First-principles data

- Mn5NiS8 [No. 119], Cu replacing Mn (CuMn) (4-fold site), on 1 of 10 sublattice sites: PBEsol+DMFT largest screened d-shell local moment in the paramagnetic phase 3.579 μB, max. instantaneous d moment 3.759 μB
- TaCo2In [No. 225], Sn replacing In (SnIn), 25% Sn doping: PBEsol+DMFT largest screened d-shell local moment in the paramagnetic phase 0.554 μB, max. instantaneous d moment 1.471 μB
- IrRhCo2Al4 [P4/mmm]: PBEsol+DMFT largest screened d-shell local moment in the paramagnetic phase 0.247 μB, max. instantaneous d moment 1.360 μB, ratio of the quasiparticle effective mass to the band mass 1.421
- TiHf2NbO8 [No. 65]: PBEsol+DMFT largest screened d-shell local moment in the paramagnetic phase 0.945 μB, max. instantaneous d moment 1.351 μB
- PdNiF6 [No. 148], Cu replacing Ni (CuNi), on 1 of 4 sublattice sites: PBEsol+DMFT largest screened d-shell local moment in the paramagnetic phase 1.886 μB, max. instantaneous d moment 1.919 μB
- Fe4CoAl [No. 123], neutral Al-on-Fe antisite (AlFe) (14-fold site), cell size N_atoms = 24: PBEsol+DMFT largest screened d-shell local moment in the paramagnetic phase 2.302 μB, max. instantaneous d moment 2.618 μB
- ScRh2Si2 [No. 139]: PBEsol+DMFT largest screened d-shell local moment in the paramagnetic phase 0.000 μB, max. instantaneous d moment 1.165 μB, ratio of the quasiparticle effective mass to the band mass 1.036
- L12 CrPt3 [No. 221], Au replacing Cr (AuCr), 12.5% Au doping: PBEsol+DMFT largest screened d-shell local moment in the paramagnetic phase 3.545 μB, max. instantaneous d moment 3.783 μB
- AgNiSO4F [No. 2], neutral Ni-on-S antisite (NiS), cell size N_atoms = 32: PBEsol+DMFT largest screened d-shell local moment in the paramagnetic phase 1.865 μB, max. instantaneous d moment 1.903 μB
- Hf4Ti3C3N4 [No. 160], Mn replacing Ti (MnTi) (site 2 of 3), 16.7% Mn doping: PBEsol+DMFT largest screened d-shell local moment in the paramagnetic phase 4.535 μB, max. instantaneous d moment 4.583 μB
- LaCuO3 [R-3c], Mg substituting for La, 1 in 8: PBEsol+DMFT largest screened d-shell local moment in the paramagnetic phase 0.086 μB, max. instantaneous d moment 0.937 μB
- PdTe2 [P-3m1]: PBEsol+DMFT largest screened d-shell local moment in the paramagnetic phase 0.034 μB, max. instantaneous d moment 0.816 μB
- A15 Nb3Pt [Pm-3n]: PBEsol+DMFT largest screened d-shell local moment in the paramagnetic phase 0.135 μB, max. instantaneous d moment 1.737 μB, ratio of the quasiparticle effective mass to the band mass 1.126
- LiZrRhSn [F-43m], (110) surface, 4.5 Å film: PBEsol+DMFT largest screened d-shell local moment in the paramagnetic phase 0.051 μB, max. instantaneous d moment 1.176 μB
- MgRuFeP2 [No. 119]: PBEsol+DMFT largest screened d-shell local moment in the paramagnetic phase 0.262 μB, max. instantaneous d moment 1.673 μB
- (11-20) rhombohedral La2CoMnO6 surface, 8.2 Å thick film: PBEsol+DMFT largest screened d-shell local moment in the paramagnetic phase 2.965 μB, max. instantaneous d moment 3.160 μB